DFT results

When the hafnium cobalt phosphide Hf₄CoP (No. 124) is calculated with optB88-vdW, the computed E_gap is 0.00 eV. When C₂I₄O₂Pt₂ (No. 15) (at 2 gigapascals) is calculated with GW (G0W0 from r²SCAN), the computed E_gap is 2.87 eV. We ran HSE06 on ordered Sc₀.₆₂₅Ga₀.₃₇₅N (No. 10) and found that its computed E_gap is 2.17 eV. We ran B1WC on La₄SiGeBr₄ (No. 10) (sheared by +2.4% between the [100] and [010] axes) and found that its computed E_gap is 0.91 eV. When In4CuO7 (C2/m) (at 4 GPa) is calculated with PBEsol, the computed E_gap is 0.00 eV. When the potassium rubidium lithium telluride KRb₃Li₄Te₄ (No. 107) (biaxially strained by -1.5% in the (001) plane) is calculated with WC, the computed E_gap is 2.34 eV. When Au3PO6 (Cmmm) is calculated with HSE06, the computed E_gap is 0.00 eV. We ran HSE12 on Tl2ZnSnSe4 (I-42m) and found that its computed E_gap is 1.33 eV.